Calculated properties

TaRh2Zn (P4/mmm)
functional: r2SCAN
formation energy: -0.54 eV per atom

Sc2SbSe (R3m)
functional: HISS
calculated band gap: 0.00 eV

KTlCu2BrCl3 (P1)
functional: HSE06
bulk modulus: 8 GPa

NiSn (P213)
functional: PBEsol+DMFT
largest lasting moment of a d shell in the paramagnet: 0.032 μB
largest instantaneous moment of a d shell: 0.941 μB
mass enhancement of the quasiparticles: 1.228

In2Ga4AlP7 (Imm2), ε_[100] = -2%, uniaxial
functional: PBEsol
lowest optical phonon at the zone centre (negative if imaginary): 49.51 cm⁻¹

Zr2CoNi (P21/m), under 12 GPa
functional: WC
calculated band gap: 0.00 eV

GaSc2Al3N6 (P3m1)
functional: revPBE0
calculated band gap: 2.44 eV

Ag3AuO2 (R-3m)
functional: MACE-MPA-0 (machine-learned potential)
remark: without LO-TO splitting
highest zone-center phonon frequency: 487 cm⁻¹

YWO4 (Cmmm)
functional: MACE-MPA-0 (machine-learned potential)
shear modulus (Hill average): 68.89 GPa
Young's modulus (Hill average): 182.0 GPa
Poisson's ratio (Hill average): 0.321
longitudinal speed of sound in a polycrystal: 6.179 km/s
transverse speed of sound in a polycrystal: 3.175 km/s
elastic Debye temperature: 443.1 K

CaTiO3 (calcium titanate) (R3c)
functional: PBEsol+U
calculated band gap: 3.20 eV
experiment: CaTiO3 (Pnma): band gap = 3.4 eV

ZnMoN2 (P63/mmc), (10-10) plane strained biaxially by +1.5%, remaining dimensions unchanged
functional: HSE12s
calculated smallest direct gap: 2.248 eV

MgAgPdZn (F-43m)
functional: MACE-MPA-0 (machine-learned potential)
shear modulus (Hill average): 24.33 GPa
Young's modulus (Hill average): 66.69 GPa
elastic constant C11: 95.83 GPa
elastic constant C12: 80.63 GPa
elastic constant C44: 50.22 GPa
Poisson's ratio (Hill average): 0.370

BeZnS2 (R3m), -0.8% isotropic strain within the (0001) plane
functional: PBEsol
energy relative to the unstrained cell: 1.456 meV/atom
mean in-plane stress, positive in tension: -1.459 GPa

Cu2ZnHfS4 (I-42m)
functional: SevenNet-0 (machine-learned potential)
remark: without LO-TO splitting
highest zone-center phonon frequency: 365 cm⁻¹

CuAlS2 (copper aluminum disulfide) (P63/mmc), ε_[11-20] = -1.2%, uniaxial
functional: vdW-DF-C09
energy relative to the unstrained cell: 0.870 meV/atom
uniaxial stress, positive in tension: -1.292 GPa

Sc2YAl2N5 (R3m), -1.5% isotropic strain within the (0001) plane
functional: HSE06
lowest optical phonon at the zone centre (negative if imaginary): 116.5 cm⁻¹